1. Ir(C2H4)2 adsorbed on Ir(100): r²SCAN+rVV10//rev-vdW-DF2 (remark: the same calculation in rev-vdW-DF2 missed its lab check; a bond is so stretched that an adsorbate may be little more than its pieces) formation energy relative to Ir(s), CH4(g) and H2(g) 2.22 eV